[r²SCAN+rVV10] Ca3 H7 Pd2 [Immm]: ρ = 4.17 g/cm3, crystal binding energy relative to isolated atoms = 3.25 eV per atom, N(EF) = 0.176 per eV per atom
[r²SCAN+rVV10] thallium monotelluride [Fm-3m]: ρ = 8.69 g/cm3, crystal binding energy relative to isolated atoms = 2.65 eV per atom, N(EF) = 0.501 per eV per atom; vs experimental value: TlTe (tetragonal, I4/mcm): density = 8.42 g/cm³
[rev-vdW-DF2] CdCN2 [R-3m]: ρ = 4.77 g/cm3, energy above the convex hull of competing phases = 64 meV atom⁻¹
[r²SCAN] Li4TcRhSi2 [R3m]: ρ = 4.46 g/cm3, crystal binding energy relative to isolated atoms = 3.86 eV per atom, N(EF) = 0.344 per eV per atom
[r²SCAN] beryllium chromate [I-4]: ρ = 2.33 g/cm3, energy above the convex hull of competing phases = -1 meV atom⁻¹, crystal binding energy relative to isolated atoms = 5.22 eV per atom
[r²SCAN] K2Bi2Ta2WO12 [Aea2]: ρ = 8.01 g/cm3, energy above the convex hull of competing phases = 32 meV atom⁻¹, crystal binding energy relative to isolated atoms = 5.74 eV per atom
[r²SCAN+rVV10] Li1 N3 Si2 [Cmc2_1]: ρ = 3.02 g/cm3, energy above the convex hull of competing phases = -110 meV atom⁻¹, crystal binding energy relative to isolated atoms = 5.65 eV per atom
[r²SCAN] Bi1 F6 Tl3 [P-6]: ρ = 8.05 g/cm3, energy above the convex hull of competing phases = 68 meV atom⁻¹, crystal binding energy relative to isolated atoms = 3.50 eV per atom